| Compound | Symmetry | System | Functional | Remark | Result |
|---|---|---|---|---|---|
| ordered Cs0.5Rb0.5Cl(10-10) surface | P-3m1 | thickness t = 8.0 Å | PBEsol | - | average distance from each atom to its closest neighbor 3.198 angstrom; extent of the slab's atomic coordinates along the surface normal 5.947 angstrom; shortest interatomic contact 3.132 angstrom |
| Mg2LaNi(001) surface | Cmcm | thickness t = 16.5 Å | PBEsol | - | average distance from each atom to its closest neighbor 2.742 angstrom; extent of the slab's atomic coordinates along the surface normal 15.46 angstrom; shortest interatomic contact 2.645 angstrom |
| AuSe | C2/m | (010) surface, 3.7 Å film | PBEsol | - | average distance from each atom to its closest neighbor 2.424 angstrom; extent of the slab's atomic coordinates along the surface normal 3.026 angstrom; shortest interatomic contact 2.413 angstrom |
| bismuth orthotantalate(110) surface | I41/amd | thickness t = 5.3 Å | PBEsol | - | average distance from each atom to its closest neighbor 1.911 angstrom; extent of the slab's atomic coordinates along the surface normal 4.496 angstrom; shortest interatomic contact 1.813 angstrom |
| ordered YSc0.5In0.5N2(010) surface | Cm | thickness t = 8.4 Å | PBE | - | average distance from each atom to its closest neighbor 2.195 angstrom; extent of the slab's atomic coordinates along the surface normal 6.836 angstrom; shortest interatomic contact 2.022 angstrom |
| Cr | Im-3m | (001) surface, 9.9 Å film | PBEsol | doubtful | average distance from each atom to its closest neighbor 2.383 angstrom; extent of the slab's atomic coordinates along the surface normal 8.175 angstrom; shortest interatomic contact 2.348 angstrom |
| epsilon-Ti2N | P42/mnm | (001) surface, 7.5 Å film | PBEsol | - | average distance from each atom to its closest neighbor 1.991 angstrom; extent of the slab's atomic coordinates along the surface normal 5.973 angstrom; shortest interatomic contact 1.906 angstrom |
| ordered Hf0.25Zr0.75O2(001) surface | Immm | thickness t = 3.5 Å | PBE | - | average distance from each atom to its closest neighbor 2.060 angstrom; extent of the slab's atomic coordinates along the surface normal 2.568 angstrom; shortest interatomic contact 2.048 angstrom |
| SrMgSe2(110) surface | P4/mmm | thickness t = 8.9 Å | r²SCAN | - | average distance from each atom to its closest neighbor 2.806 angstrom; extent of the slab's atomic coordinates along the surface normal 6.287 angstrom; shortest interatomic contact 2.589 angstrom |
| PdNiGeSi | Pmn21 | (100) surface, 7.0 Å film | PBE | - | average distance from each atom to its closest neighbor 2.342 angstrom; extent of the slab's atomic coordinates along the surface normal 5.232 angstrom; shortest interatomic contact 2.276 angstrom |
| TiWRu2(110) surface | P4/mmm | thickness t = 12.5 Å | PBEsol | - | average distance from each atom to its closest neighbor 2.584 angstrom; extent of the slab's atomic coordinates along the surface normal 10.85 angstrom; shortest interatomic contact 2.524 angstrom |
| ZrPtGe(110) surface | F-43m | thickness t = 6.5 Å | PBEsol | - | average distance from each atom to its closest neighbor 2.581 angstrom; extent of the slab's atomic coordinates along the surface normal 4.387 angstrom; shortest interatomic contact 2.525 angstrom |
| CrB-type YbSi | Cmcm | (001) surface, 15.3 Å film | PBEsol | - | average distance from each atom to its closest neighbor 2.707 angstrom; extent of the slab's atomic coordinates along the surface normal 13.86 angstrom; shortest interatomic contact 2.373 angstrom |
| CrCo3S4Br4 | - | nanosheet | PBE | - | average distance from each atom to its closest neighbor 2.318 angstrom; z_max − z_min of the atomic positions 5.503 angstrom; lattice constant a 6.858 angstrom; cell parameter along the b axis 8.997 angstrom; average distance between Cr and its 6 nearest neighbours 2.406 angstrom; average distance between Co and its 6 nearest neighbours 2.322 angstrom |
| RuRhAl2(110) surface | P4/mmm | thickness t = 8.4 Å | PBEsol | - | average distance from each atom to its closest neighbor 2.544 angstrom; extent of the slab's atomic coordinates along the surface normal 6.285 angstrom; shortest interatomic contact 2.517 angstrom |
| Ce2Cu3Zn | Cm | (010) surface, 8.8 Å film | PBEsol | - | average distance from each atom to its closest neighbor 2.593 angstrom; extent of the slab's atomic coordinates along the surface normal 7.257 angstrom; shortest interatomic contact 2.454 angstrom |
| Bi3Sb2AsSe3Te6 | - | nanosheet | r²SCAN | - | average distance from each atom to its closest neighbor 2.912 angstrom; z_max − z_min of the atomic positions 7.397 angstrom; lattice constant a 4.225 angstrom; cell parameter along the b axis 22.04 angstrom; average distance between Sb and its 3 nearest neighbours 2.980 angstrom; average distance between As and its 3 nearest neighbours 2.625 angstrom |
| ordered In0.8Ga0.2As0.4Sb0.6(010) surface | Cm | thickness t = 8.9 Å | r²SCAN | - | average distance from each atom to its closest neighbor 2.642 angstrom; extent of the slab's atomic coordinates along the surface normal 7.533 angstrom; shortest interatomic contact 2.441 angstrom |
| plumbous fluoride(111) surface | Fm-3m | thickness t = 6.8 Å | PBEsol | - | average distance from each atom to its closest neighbor 2.410 angstrom; extent of the slab's atomic coordinates along the surface normal 4.624 angstrom; shortest interatomic contact 2.369 angstrom |
| NiAs-type nickel sulphide(11-20) surface | - | thickness t = 3.4 Å | PBEsol | - | average distance from each atom to its closest neighbor 2.202 angstrom; extent of the slab's atomic coordinates along the surface normal 2.062 angstrom; shortest interatomic contact 2.202 angstrom |
| β-HgS | F-43m | (110) surface, 8.3 Å film | r²SCAN | - | average distance from each atom to its closest neighbor 2.487 angstrom; extent of the slab's atomic coordinates along the surface normal 6.669 angstrom; shortest interatomic contact 2.485 angstrom |
| ReRu(10-10) surface | R-3m | thickness t = 4.7 Å | PBEsol | - | average distance from each atom to its closest neighbor 2.443 angstrom; extent of the slab's atomic coordinates along the surface normal 3.127 angstrom; shortest interatomic contact 2.371 angstrom |
| MoSSe | P-3m1 | sheet, 5 layers | PBE+D3(BJ) | - | average distance from each atom to its closest neighbor 2.445 angstrom; z_max − z_min of the atomic positions 28.19 angstrom; avg. interlayer spacing 6.236 angstrom |
| samarium metal(0001) surface | P63/mmc | thickness t = 6.1 Å | PBE | - | average distance from each atom to its closest neighbor 3.678 angstrom; extent of the slab's atomic coordinates along the surface normal 2.946 angstrom; shortest interatomic contact 3.678 angstrom |